Calculations on the removal of one surface atom as ZnCl2(g) on surface of amorphous InGaZnO₄, initially clean, with HCl adsorbed at an areal density of 6.0 nm⁻² (lateral cell area of 1.16 nm²) with RPBE//r2SCAN+rVV10 (remark: not checked against measurements; a rebuilt layer, which a real surface needn't reach; an upper bound; one patch of a glass that a learned potential made) yield an E_rem, lowest value among the sites found, any ligands sourced from the surface of 0.62 eV. With RPBE//r2SCAN+rVV10, we obtain for the removal of one surface atom as RuH2(g) on Ru(101̄0) surface carrying 26.2 adsorbed hydrogen atoms per nm², with no termination before adsorption (lateral cell area of 0.92 nm²) (remark: not checked against measurements; an upper bound; its electronic state is in doubt; r2SCAN+rVV10's magnetism here may be an artefact) an E_rem, lowest value among the sites found, any ligands sourced from the surface of 5.19 eV. With r2SCAN+rVV10, we obtain for the removal of one surface atom as SiBr2(g) on Si(111)-(2×2) with adatoms and rest atoms and 5.9 HBr nm⁻² adsorbed on the initially clean surface (lateral cell area of 1.53 nm²) (remark: not checked against measurements; a rebuilt layer, which a real surface needn't reach; an upper bound) an E_rem, lowest value among the sites found, any ligands sourced from the surface of 1.98 eV. With r2SCAN+rVV10, we obtain for the removal of one surface atom as GeBr(g) on Ge(100)-(2×1), with one H on each dimer atom, after replacing 3.1 H per nm² by Br (1.28 nm² cell) (remark: not checked against measurements; an upper bound) an E_rem, lowest value among the sites found, any ligands sourced from the surface of 5.14 eV. Calculations on the removal of one surface atom as Au(g) on Au(100) surface carrying 3.0 adsorbed chlorine atoms per nm², with no termination before adsorption (lateral cell area of 1.34 nm²) with RPBE//r2SCAN+rVV10 (remark: not checked against measurements; an upper bound) yield an E_rem, lowest value among the sites found, any ligands sourced from the surface of 2.56 eV. Calculations on the removal of one surface atom as GeH2(g) on Si₀.₅Ge₀.₅(100) with the buckled-dimer p(2×2) reconstruction, originally bare, with an adsorbed H density of 13.1 atoms nm⁻² (lateral cell area of 1.23 nm²) with RPBE//r2SCAN+rVV10 (remark: not checked against measurements; a rebuilt layer, which a real surface needn't reach; an upper bound; one random arrangement of the alloy) yield an E_rem, lowest value among the sites found, any ligands sourced from the surface of 2.05 eV. With rev-vdW-DF2//r2SCAN+rVV10, we obtain for the removal of one surface atom as TaO2(g) on originally bare cubic-phase TaN(100) in which 5.2 N per nm² were replaced by 2 O apiece (lateral cell area of 0.77 nm²) (remark: not checked against measurements; a rebuilt layer, which a real surface needn't reach; an upper bound; r2SCAN+rVV10's magnetism here may be an artefact; the slab may be too thin; the starting surface has a lower form) an E_rem, lowest value among the sites found, any ligands sourced from the surface of 9.06 eV. Calculations on the removal of one surface atom as TiF4(g) on reconstructed fluorinated rutile TiO₂(110) surface bearing both bridging and terminal F, with 5.2 HF adsorbed per nm² (lateral cell area of 1.15 nm²) with HSE06//r2SCAN+rVV10 (remark: not checked against measurements; a rebuilt layer, which a real surface needn't reach; an upper bound; sensitive to the slab's thickness) yield an E_rem, lowest value among the sites found, any ligands sourced from the surface of 0.79 eV.